Relaxed structures from a DFT study of interstitial O near the interface of SiO2 on the polar faces of Al0.25Ga0.75N

They can include metastable forms and reference structures, such as a clean host or a free molecule. Learned potentials proposed many of the starting structures, and made any amorphous part.

A periodic cell (Al20Ga59H6N75O74Si33, charge +1, net moment 1 μB), relaxed in r2SCAN:
267
Lattice="11.4786 0 0 -0.4415 11.4701 0 0.8757 -0.6175 24.9292" pbc="T T T"
N 2.313 8.834 0.423
N 8.511 7.189 0.487
N 4.644 11.077 0.58
N 9.419 4.157 0.654
N 3.317 5.702 0.689
N 0.161 6.445 0.693
N 5.446 7.945 0.684
N 7.265 1.901 0.836
N 1.073 3.391 0.84
N 10.776 9.583 0.837
N 7.807 10.345 0.841
N 1.908 0.424 0.857
N 10.402 1.141 0.922
N 4.203 2.726 0.908
N 6.325 4.969 1.127
Ga 1.929 7.024 1.24
Ga 10.334 7.742 1.241
Ga 4.103 9.318 1.206
Ga 3.767 0.863 1.302
Ga 11.198 4.693 1.33
Ga 7.235 8.538 1.32
Al 1.078 10.072 1.28
Ga 6.811 0.079 1.356
Ga 9.049 2.395 1.408
Ga 2.821 3.982 1.429
Ga 8.235 5.471 1.363
Al 9.508 10.869 1.445
Al 0.62 1.66 1.461
Ga 5.959 3.067 1.55
Al 4.957 6.28 1.458
N 1.983 7.026 3.237
N 10.291 7.742 3.212
N 4.121 9.253 3.213
N 1.122 10.001 3.193
N 6.793 0.114 3.299
N 3.748 0.885 3.271
N 0.647 1.659 3.32
N 8.995 2.422 3.345
N 11.187 4.699 3.274
N 8.072 5.474 3.288
N 4.987 6.27 3.337
N 7.173 8.505 3.265
N 9.464 10.812 3.312
N 5.933 3.227 3.428
N 2.831 4.014 3.357
Ga 1.971 0.344 3.883
Ga 10.349 1.137 3.943
Al 6.322 5.016 3.944
Al 3.256 5.77 3.939
Ga 0.179 6.496 3.878
Ga 8.539 7.268 3.93
Al 5.433 8.031 3.902
Al 2.397 8.775 3.882
Ga 10.806 9.523 3.875
Ga 7.681 10.298 3.932
Ga 4.587 11.046 3.923
Ga 7.243 1.885 3.997
Ga 4.13 2.672 3.968
Ga 1.051 3.447 3.954
Ga 9.428 4.212 3.961
N 1.958 0.358 5.823
N 6.34 4.997 5.827
N 3.239 5.773 5.829
N 0.201 6.468 5.848
N 5.432 8.055 5.801
N 2.421 8.755 5.807
N 10.794 9.531 5.816
N 10.338 1.131 5.87
N 7.211 1.858 5.917
N 4.132 2.67 5.894
N 1.011 3.462 5.88
N 9.462 4.23 5.89
N 8.542 7.27 5.867
N 7.641 10.331 5.881
N 4.615 11.03 5.884
Al 1.938 7.004 6.438
Al 6.78 0.104 6.501
Ga 3.716 0.858 6.495
Ga 0.637 1.639 6.488
Ga 9.003 2.411 6.483
Ga 5.915 3.209 6.509
Ga 2.794 3.977 6.478
Al 11.205 4.716 6.472
Ga 8.097 5.484 6.537
Ga 5.021 6.271 6.522
Ga 10.327 7.764 6.479
Ga 7.192 8.531 6.523
Al 4.153 9.278 6.469
Ga 1.076 10.05 6.469
Ga 9.452 10.798 6.465
N 1.942 6.979 8.331
N 6.776 0.123 8.392
N 3.689 0.903 8.441
N 0.669 1.592 8.425
N 8.995 2.398 8.393
N 2.826 3.935 8.405
N 11.202 4.686 8.351
N 10.299 7.788 8.421
N 4.192 9.251 8.377
N 1.085 10.113 8.43
N 9.459 10.783 8.396
N 5.882 3.244 8.454
N 8.053 5.46 8.481
N 5.075 6.263 8.509
N 7.151 8.498 8.478
Ga 2.395 8.775 8.937
Ga 10.33 1.116 8.995
Ga 7.224 1.924 9.043
Al 4.132 2.692 8.959
Ga 9.435 4.181 9.037
Ga 3.286 5.703 9.05
Ga 0.137 6.48 8.967
Ga 7.678 10.3 9.021
Ga 4.575 11.06 9.047
Al 1.976 0.386 9.07
Ga 1.047 3.406 9.057
Al 6.335 4.968 9.15
Ga 8.536 7.257 9.122
Ga 10.799 9.555 9.098
Al 5.436 8.026 9.167
N 4.101 2.743 10.79
N 10.318 1.131 10.895
N 9.449 4.115 10.943
N 0.171 6.501 10.889
N 2.376 8.699 10.866
N 7.712 10.303 10.933
N 2.01 0.405 11.017
N 7.268 1.928 10.991
N 1.007 3.321 10.998
N 3.216 5.735 11.031
N 4.546 11.037 11.029
N 6.33 4.944 11.105
N 8.555 7.254 11.059
N 10.847 9.591 11.093
Al 1.891 6.968 11.218
N 5.357 8.09 11.155
Ga 6.808 0.123 11.534
Ga 3.824 1.02 11.544
Ga 11.212 4.683 11.541
Al 0.568 1.551 11.583
Al 9.036 2.38 11.574
Ga 5.832 3.094 11.591
Ga 1.198 10.067 11.605
Ga 9.451 10.843 11.562
Ga 2.764 3.904 11.667
Ga 8.174 5.418 11.674
Ga 7.234 8.549 11.693
Al 3.958 9.349 11.666
Ga 4.989 6.225 11.813
Ga 10.347 7.754 11.765
O 5.057 1.949 13.03
O 2.657 9.768 13.109
O 11.726 0.961 13.198
H 2.812 3.792 13.184
O 6.955 -0.063 13.303
O 9.318 2.133 13.265
O 11.391 5.136 13.283
H 10.553 7.866 13.279
O 8.691 5.246 13.389
O 7.545 8.911 13.46
O 4.993 6.023 13.636
O 9.102 11.035 13.738
Si 10.305 1.082 13.974
Si 7.517 10.405 14.043
Si 10.079 5.228 14.204
Si 5.185 2.244 14.645
O 3.248 7.677 14.576
Si 2.99 9.263 14.67
O 6.364 3.384 14.763
O 4.398 10.005 14.884
Si 4.123 6.348 14.954
O 3.71 2.693 15.136
O 10.138 3.992 15.239
O 2.984 5.216 15.236
O 10.082 6.543 15.186
O 10.617 1.446 15.515
O 5.585 0.985 15.562
O 6.928 10.463 15.56
O 1.135 3.229 15.688
Si 2.673 3.733 15.811
O 1.871 9.521 15.809
Si 5.373 10.883 15.832
O 7.728 5.571 15.888
Si 11.052 2.945 16.027
Si 7.096 4.057 16.058
O 5.01 6.59 16.332
Si 8.921 6.649 16.287
O 8.595 8.243 16.521
O 10.886 9.623 16.629
O 8.106 2.993 16.743
O 5.89 4.265 17.127
Si 0.934 9.347 17.138
Si 9.438 9.37 17.341
O 4.89 10.501 17.317
O 2.967 3.763 17.379
O 10.597 3.052 17.593
O 8.585 10.726 17.628
Si 5.556 5.76 17.654
O 9.437 6.156 17.747
O 1.037 7.879 17.869
Si 9.038 2.949 18.079
O 1.401 10.469 18.23
O 6.886 6.266 18.49
Si 3.109 4.589 18.735
O 4.359 5.625 18.725
O 9.843 8.885 18.841
O 8.848 1.572 18.883
Si 8.394 5.76 18.92
Si 4.897 10.981 18.856
Si 8.433 0.021 18.952
O 4.427 0.854 19.009
O 1.798 5.508 18.97
O 8.535 4.144 19.077
O 6.854 -0.068 19.161
Si 1.349 7.037 19.244
Si 1.643 -0.412 19.737
O 3.374 3.401 19.792
O 4.414 9.706 19.755
O 2.032 1.152 19.877
Si 3.52 1.806 19.976
O 2.558 7.807 19.989
O 11.546 6.869 20.245
Si 9.911 9.818 20.174
O 11.154 10.839 20.181
O 8.872 6.461 20.297
O 8.612 10.758 20.264
Si 3.239 9.092 20.691
O 2.128 10.268 20.806
Si 10.164 7.108 21.032
O 10.004 8.696 21.316
O 4.255 1.753 21.411
O 5.7 -0.415 22.053
O 3.62 8.614 22.213
Si 5.179 1.029 22.473
O 10.121 6.457 22.558
O 5.23 4.076 22.964
O 6.461 1.814 23.111
Ga 6.969 3.552 23.126
O 6.156 8.62 23.169
O 8.724 3.99 23.307
O 11.444 4.29 23.257
O 7.462 6.295 23.323
O 1.519 7.329 23.252
O 10.213 1.891 23.371
O 2.734 4.713 23.351
O 1.581 0.902 23.489
O 4.759 6.535 23.504
Si 2.682 8.385 23.527
Ga 6.029 10.354 23.519
O 8.206 -0.55 23.554
O 8.766 8.36 23.589
O 10.359 10.364 23.603
O 4.152 0.66 23.73
Ga 1.168 5.58 23.659
Si 8.994 6.786 23.666
O 2.014 9.877 23.658
Si 10.191 3.44 23.753
Si 4.226 5.024 23.775
Si 6.189 7.215 23.829
Ga 11.323 0.595 23.869
Si 2.735 -0.048 24.028
Si 8.886 9.891 23.996
H 8.107 1.246 24.739
H 1.979 2.761 24.744
H 11.593 9.055 24.745
H 5.139 2.132 24.821
O 6.697 4.559 24.818

A periodic cell (Al20Ga59H6N75O74Si33, charge +1, net moment 1 μB), relaxed in r2SCAN:
267
Lattice="11.4786 0 0 -0.4415 11.4701 0 0.8757 -0.6175 24.9292" pbc="T T T"
N 2.305 8.825 0.452
N 4.633 11.043 0.592
N 9.402 4.159 0.734
N 3.33 5.673 0.727
N 0.285 6.387 0.737
N 5.39 7.905 0.697
N 6.222 4.822 0.768
N 10.799 9.589 0.843
N 7.786 10.273 0.834
N 1.892 0.409 0.858
N 10.373 1.101 0.934
N 7.236 1.884 0.875
N 1.029 3.368 0.863
N 4.114 2.657 0.956
O 8.134 7.063 1.039
Ga 10.552 7.74 1.239
Ga 4.067 9.291 1.232
Ga 3.742 0.818 1.333
Ga 2.009 7.005 1.303
Al 1.089 10.075 1.298
Ga 6.796 0.076 1.361
Ga 9.03 2.35 1.434
Ga 2.782 3.944 1.447
Ga 11.177 4.681 1.386
Al 5.03 6.133 1.408
Ga 7.023 8.632 1.442
Al 0.596 1.629 1.469
Ga 5.871 3.099 1.525
Ga 7.945 5.149 1.463
Al 9.487 10.826 1.453
N 10.295 7.701 3.188
N 4.111 9.209 3.234
N 1.11 9.968 3.209
N 6.782 0.071 3.308
N 3.73 0.83 3.299
N 0.629 1.622 3.33
N 11.174 4.67 3.318
N 5.018 6.195 3.305
N 1.996 6.998 3.281
N 7.13 8.488 3.335
N 9.442 10.77 3.32
N 8.981 2.381 3.37
N 5.905 3.178 3.431
N 2.812 3.977 3.376
N 8.024 5.387 3.357
Ga 1.953 0.311 3.906
Al 3.268 5.724 3.942
Ga 0.181 6.461 3.905
Ga 8.524 7.208 3.891
Al 5.403 7.965 3.931
Al 2.388 8.749 3.911
Ga 10.79 9.488 3.885
Ga 4.58 11.003 3.945
Ga 10.334 1.097 3.958
Ga 7.213 1.854 3.999
Ga 4.117 2.627 3.978
Ga 1.039 3.409 3.976
Ga 9.417 4.166 3.997
Al 6.295 4.94 3.998
Ga 7.666 10.276 3.975
N 1.942 0.325 5.841
N 3.236 5.74 5.835
N 8.531 7.234 5.846
N 5.409 8.008 5.823
N 2.41 8.729 5.828
N 10.781 9.498 5.824
N 10.325 1.095 5.883
N 7.196 1.823 5.925
N 4.117 2.632 5.907
N 1 3.427 5.898
N 9.452 4.193 5.92
N 6.317 4.954 5.87
N 0.191 6.439 5.865
N 7.629 10.301 5.911
N 4.606 10.994 5.903
Al 1.934 6.973 6.447
Al 6.769 0.075 6.522
Ga 3.702 0.824 6.508
Ga 0.622 1.607 6.504
Ga 8.987 2.374 6.496
Ga 5.899 3.164 6.531
Ga 2.785 3.944 6.487
Al 11.196 4.684 6.488
Ga 8.084 5.453 6.545
Ga 10.308 7.731 6.485
Ga 7.182 8.49 6.525
Al 4.142 9.245 6.491
Ga 1.062 10.018 6.486
Ga 9.442 10.766 6.485
Ga 5.005 6.232 6.555
N 1.936 6.955 8.338
N 6.768 0.098 8.408
N 0.656 1.566 8.439
N 8.984 2.369 8.405
N 2.816 3.91 8.413
N 11.195 4.662 8.362
N 10.285 7.764 8.425
N 4.182 9.226 8.396
N 1.075 10.086 8.444
N 9.449 10.758 8.412
N 3.678 0.877 8.453
N 5.872 3.214 8.473
N 8.042 5.438 8.491
N 5.061 6.238 8.533
N 7.142 8.471 8.483
Ga 10.319 1.091 9.011
Al 4.12 2.666 8.97
Ga 9.426 4.156 9.038
Ga 0.129 6.459 8.968
Ga 2.384 8.747 8.952
Ga 7.668 10.272 9.033
Al 1.966 0.362 9.082
Ga 7.216 1.898 9.06
Ga 1.039 3.38 9.065
Ga 3.271 5.678 9.065
Ga 8.524 7.234 9.133
Ga 10.788 9.53 9.109
Ga 4.566 11.039 9.059
Al 6.325 4.942 9.161
Al 5.429 8.003 9.18
N 4.088 2.726 10.799
N 10.309 1.114 10.911
N 9.441 4.096 10.942
N 0.161 6.486 10.885
N 2.367 8.677 10.885
N 7.704 10.285 10.947
N 2.001 0.391 11.023
N 7.262 1.912 11.004
N 0.999 3.301 11.002
N 3.201 5.717 11.04
N 4.543 11.025 11.035
N 6.319 4.927 11.116
N 8.546 7.24 11.071
N 10.84 9.579 11.099
Al 1.877 6.948 11.239
N 5.353 8.078 11.165
Ga 6.802 0.108 11.548
Ga 11.205 4.666 11.53
Ga 3.815 1.002 11.557
Al 0.56 1.536 11.595
Al 9.028 2.367 11.586
Ga 5.821 3.076 11.596
Ga 1.192 10.056 11.61
Ga 9.443 10.827 11.574
Ga 2.752 3.886 11.677
Ga 8.166 5.4 11.67
Ga 7.227 8.536 11.716
Al 3.955 9.342 11.667
Ga 4.974 6.213 11.811
Ga 10.343 7.74 11.764
O 5.043 1.927 13.028
O 2.671 9.824 13.093
O 11.723 0.956 13.215
H 2.796 3.78 13.194
O 6.961 -0.062 13.317
O 9.317 2.133 13.277
O 11.412 5.132 13.266
H 10.569 7.867 13.271
O 8.707 5.21 13.374
O 7.54 8.91 13.484
O 4.942 6.04 13.634
O 9.1 11.033 13.768
Si 10.303 1.084 13.99
Si 7.514 10.407 14.069
Si 10.099 5.235 14.181
O 3.172 7.708 14.535
Si 5.187 2.26 14.632
Si 3.003 9.309 14.645
O 6.371 3.403 14.697
Si 4.057 6.389 14.934
O 4.441 9.991 14.862
O 3.721 2.73 15.125
O 10.086 6.588 15.11
O 10.166 4.031 15.244
O 2.945 5.242 15.255
O 10.611 1.469 15.527
O 5.582 1.004 15.557
O 6.922 10.481 15.587
O 1.143 3.226 15.712
Si 2.675 3.745 15.822
O 7.698 5.67 15.79
O 1.927 9.649 15.794
Si 5.363 10.901 15.836
Si 11.053 2.966 16.037
Si 7.084 4.145 15.969
Si 8.918 6.724 16.197
O 4.942 6.688 16.297
O 8.662 8.329 16.469
O 10.956 9.709 16.592
O 8.095 3.11 16.694
O 5.852 4.352 17.009
Si 1 9.451 17.121
Si 9.506 9.457 17.292
O 4.822 10.547 17.313
O 2.992 3.749 17.387
O 10.575 3.091 17.594
Si 5.519 5.83 17.578
O 9.421 6.185 17.64
O 8.659 10.817 17.578
O 1.149 7.963 17.792
Si 9.002 3.037 18.044
O 1.441 10.557 18.245
O 6.856 6.354 18.369
Si 3.13 4.61 18.723
O 4.367 5.659 18.688
O 8.763 1.656 18.83
Si 8.351 5.843 18.804
O 9.924 8.995 18.799
Si 5.354 -0.467 18.86
Si 8.458 0.083 18.895
O 1.819 5.544 18.907
O 8.507 4.241 19.037
O 6.896 -0.13 19.097
O 4.51 0.908 19.082
Si 1.404 7.087 19.154
Si 1.705 -0.347 19.769
O 3.412 3.459 19.814
O 4.431 9.739 19.777
O 2.147 1.192 19.989
O 2.592 7.813 19.974
Si 3.627 1.877 20.059
O 8.798 6.676 20.105
O 11.534 6.958 20.055
Si 9.964 9.929 20.139
O 8.667 10.865 20.217
O 11.202 10.951 20.192
Si 3.257 9.097 20.694
Si 10.15 7.214 20.808
O 2.132 10.254 20.822
O 10.035 8.772 21.256
O 4.421 1.911 21.468
O 5.799 -0.281 22.091
O 10.075 6.393 22.229
O 3.643 8.62 22.216
Si 5.276 1.15 22.578
O 5.39 4.157 23.241
O 6.193 8.616 23.173
O 11.475 4.329 23.346
O 2.794 4.657 23.334
Si 8.974 6.646 23.347
O 1.548 7.306 23.278
O 6.49 1.899 23.376
O 10.201 1.938 23.435
O 8.806 4.17 23.41
O 7.392 6.225 23.363
O 1.537 0.866 23.506
O 4.693 6.58 23.547
Si 2.709 8.373 23.538
Ga 6.03 10.359 23.527
O 8.797 8.237 23.566
O 10.355 10.313 23.634
O 7.791 10.846 23.553
O 4.129 0.676 23.706
Ga 7.046 3.67 23.738
Ga 1.264 5.552 23.704
O 2.038 9.862 23.661
Si 10.221 3.485 23.841
Si 6.155 7.215 23.845
Ga 11.271 0.573 23.881
Si 4.238 5.038 23.853
Si 2.73 -0.052 24.022
Si 8.886 9.787 23.981
H 8.073 1.244 24.779
H 1.933 2.744 24.767
H 11.614 9.06 24.75
H 5.073 2.081 24.872
N 9.902 6.53 24.909

A periodic cell (Al20Ga59H6N75O74Si33, charge +2), relaxed in r2SCAN:
267
Lattice="11.4786 0 0 -0.4415 11.4701 0 0.8757 -0.6175 24.9292" pbc="T T T"
N 2.313 8.832 0.432
N 8.512 7.184 0.485
N 4.645 11.073 0.585
N 9.427 4.151 0.671
N 3.303 5.7 0.694
N 0.16 6.442 0.702
N 5.448 7.942 0.687
N 1.073 3.386 0.849
N 10.777 9.578 0.845
N 7.808 10.337 0.847
N 1.908 0.42 0.867
N 10.403 1.137 0.932
N 7.268 1.893 0.851
N 4.204 2.722 0.923
N 6.357 4.941 1.162
Ga 1.929 7.022 1.242
Ga 10.332 7.738 1.239
Ga 4.106 9.311 1.204
Ga 3.768 0.859 1.299
Ga 11.202 4.691 1.335
Ga 7.235 8.53 1.315
Al 1.079 10.068 1.281
Ga 6.813 0.071 1.354
Ga 9.051 2.389 1.414
Ga 2.821 3.979 1.429
Ga 8.231 5.467 1.36
Al 4.972 6.252 1.426
Al 9.508 10.864 1.445
Al 0.621 1.655 1.465
Ga 5.963 3.067 1.557
N 1.982 7.023 3.246
N 10.293 7.738 3.219
N 4.122 9.248 3.218
N 1.122 9.997 3.201
N 6.796 0.106 3.307
N 3.749 0.879 3.278
N 0.649 1.654 3.329
N 11.191 4.695 3.285
N 8.082 5.469 3.299
N 4.988 6.263 3.328
N 7.176 8.499 3.268
N 9.466 10.806 3.319
N 8.998 2.416 3.358
N 5.936 3.214 3.446
N 2.832 4.008 3.364
Ga 1.974 0.338 3.881
Ga 10.352 1.13 3.943
Al 6.323 5.012 3.934
Al 3.261 5.767 3.931
Ga 0.182 6.494 3.876
Ga 8.541 7.262 3.927
Al 5.434 8.021 3.891
Al 2.4 8.771 3.881
Ga 10.808 9.518 3.873
Ga 7.684 10.289 3.928
Ga 4.589 11.038 3.919
Ga 7.246 1.875 3.997
Ga 4.13 2.665 3.965
Ga 1.055 3.442 3.954
Ga 9.431 4.207 3.961
N 1.96 0.355 5.829
N 6.342 4.993 5.828
N 3.242 5.771 5.832
N 5.434 8.05 5.8
N 2.422 8.752 5.815
N 10.796 9.527 5.823
N 10.34 1.125 5.878
N 7.214 1.854 5.925
N 4.135 2.666 5.9
N 1.014 3.458 5.888
N 9.464 4.226 5.899
N 0.201 6.466 5.857
N 8.544 7.266 5.874
N 7.644 10.326 5.887
N 4.617 11.026 5.889
Al 1.941 7.002 6.434
Al 6.782 0.098 6.497
Ga 3.719 0.853 6.49
Ga 0.639 1.634 6.483
Ga 9.005 2.407 6.48
Ga 5.918 3.206 6.501
Ga 2.799 3.975 6.469
Al 11.209 4.714 6.468
Ga 8.097 5.479 6.528
Ga 5.023 6.269 6.512
Ga 10.329 7.761 6.474
Ga 7.192 8.527 6.516
Al 4.155 9.274 6.464
Ga 1.078 10.047 6.466
Ga 9.453 10.792 6.462
N 1.942 6.978 8.34
N 6.779 0.119 8.395
N 3.691 0.902 8.445
N 0.669 1.59 8.429
N 8.997 2.396 8.398
N 2.827 3.934 8.407
N 11.203 4.687 8.358
N 10.298 7.79 8.429
N 4.194 9.248 8.378
N 1.085 10.111 8.436
N 9.46 10.78 8.402
N 5.883 3.24 8.455
N 8.053 5.459 8.483
N 5.076 6.261 8.51
N 7.153 8.496 8.483
Ga 2.398 8.778 8.937
Ga 10.332 1.113 8.995
Ga 7.225 1.92 9.038
Al 4.136 2.687 8.951
Ga 1.052 3.399 9.043
Ga 9.435 4.18 9.029
Ga 3.29 5.703 9.041
Ga 0.142 6.48 8.959
Ga 7.682 10.298 9.021
Ga 4.576 11.057 9.043
Al 1.979 0.384 9.07
Al 6.333 4.964 9.142
Ga 8.535 7.255 9.113
Ga 10.804 9.556 9.1
Al 5.435 8.023 9.165
N 4.092 2.749 10.792
N 10.314 1.13 10.898
N 9.454 4.113 10.943
N 0.163 6.513 10.893
N 2.376 8.704 10.868
N 7.713 10.303 10.937
N 2.009 0.411 11.019
N 7.266 1.928 10.989
N 0.997 3.325 10.995
N 3.214 5.736 11.032
N 4.544 11.038 11.027
N 6.329 4.942 11.103
N 8.55 7.258 11.06
N 10.848 9.6 11.114
Al 1.893 6.977 11.217
N 5.356 8.091 11.16
Ga 6.8 0.124 11.534
Ga 3.822 1.02 11.549
Ga 11.213 4.689 11.535
Al 0.564 1.548 11.586
Al 9.028 2.376 11.582
Ga 5.831 3.093 11.593
Ga 2.763 3.912 11.643
Ga 1.208 10.076 11.626
Ga 9.442 10.847 11.587
Ga 8.157 5.423 11.665
Ga 10.339 7.761 11.746
Ga 7.222 8.556 11.702
Al 3.956 9.354 11.672
Ga 4.987 6.23 11.816
O 5.057 1.945 13.018
O 2.645 9.79 13.106
O 11.723 0.957 13.199
H 2.748 3.796 13.175
O 6.958 -0.057 13.3
O 9.325 2.144 13.269
O 11.398 5.138 13.277
H 10.497 7.874 13.281
O 8.71 5.217 13.369
O 7.546 8.921 13.464
O 4.996 6.005 13.631
O 9.098 11.043 13.74
Si 10.307 1.089 13.982
Si 7.509 10.415 14.056
Si 10.095 5.222 14.208
O 3.258 7.684 14.524
Si 5.183 2.249 14.637
O 6.369 3.382 14.744
Si 2.989 9.267 14.665
Si 4.116 6.353 14.942
O 4.399 10.009 14.868
O 3.703 2.717 15.095
O 10.155 4.004 15.25
O 2.966 5.227 15.209
O 10.073 6.56 15.153
O 10.62 1.455 15.519
O 5.565 0.99 15.558
O 6.913 10.476 15.566
O 1.14 3.233 15.697
Si 2.675 3.746 15.808
O 7.731 5.58 15.839
O 1.879 9.506 15.807
Si 5.354 10.888 15.839
Si 11.06 2.947 16.045
Si 7.097 4.065 16.04
O 4.993 6.598 16.321
Si 8.91 6.663 16.271
O 8.601 8.257 16.497
O 10.898 9.618 16.619
O 8.113 3.01 16.724
O 5.891 4.282 17.101
Si 0.942 9.344 17.143
Si 9.449 9.377 17.332
O 4.854 10.505 17.314
O 2.998 3.778 17.365
O 10.594 3.057 17.601
Si 5.553 5.772 17.643
O 8.603 10.738 17.61
O 9.434 6.154 17.717
O 1.043 7.876 17.87
Si 9.028 2.956 18.076
O 1.41 10.471 18.225
O 6.893 6.283 18.454
Si 3.119 4.592 18.736
O 4.37 5.628 18.724
O 9.842 8.883 18.83
Si 8.436 0.019 18.937
O 8.83 1.576 18.869
Si 8.394 5.77 18.904
Si 4.892 10.974 18.86
O 4.439 0.855 19.03
O 1.804 5.505 18.958
O 6.858 -0.092 19.129
O 8.524 4.155 19.063
Si 1.354 7.032 19.246
Si 1.648 -0.413 19.736
O 3.378 3.398 19.783
O 4.416 9.7 19.759
O 2.038 1.15 19.881
Si 3.525 1.806 19.991
O 2.563 7.798 19.992
O 11.546 6.863 20.24
Si 9.912 9.818 20.166
O 8.615 10.76 20.249
O 11.155 10.837 20.167
O 8.874 6.473 20.274
Si 3.239 9.086 20.695
O 2.126 10.26 20.804
Si 10.164 7.108 21.025
O 10.006 8.696 21.308
O 4.247 1.767 21.432
O 5.717 -0.385 22.053
O 3.62 8.617 22.218
Si 5.182 1.049 22.492
O 10.112 6.449 22.546
O 5.226 4.106 22.946
O 6.446 1.844 23.153
Ga 6.956 3.588 23.175
O 6.155 8.626 23.172
O 8.722 4.005 23.347
O 11.439 4.291 23.272
O 7.453 6.298 23.313
O 1.516 7.33 23.261
O 10.206 1.891 23.386
O 2.727 4.713 23.35
O 1.58 0.902 23.502
O 4.745 6.549 23.521
Si 2.683 8.383 23.532
Ga 6.032 10.361 23.514
O 8.21 -0.55 23.564
O 8.77 8.354 23.59
O 10.362 10.361 23.613
O 4.155 0.652 23.742
Ga 1.165 5.582 23.663
Si 8.99 6.777 23.659
O 2.013 9.874 23.669
Si 10.188 3.439 23.771
Si 4.217 5.032 23.775
Si 6.184 7.218 23.83
Ga 11.32 0.594 23.873
Si 2.735 -0.051 24.035
Si 8.888 9.885 24
H 8.108 1.245 24.754
H 5.154 2.132 24.835
H 1.977 2.754 24.752
H 11.594 9.051 24.752
O 6.665 4.563 24.858
